r2SCAN+rVV10 predicts that a periodic (110) heterostructure of rutile-structured TiO₂ and GeO₂ (2:1 cation layers per repeat, no external stress) (remark: not checked against measurements) has an energy relative to 0.667 rutile TiO2 + 0.333 rutile GeO2 of 31.7 meV per formula unit.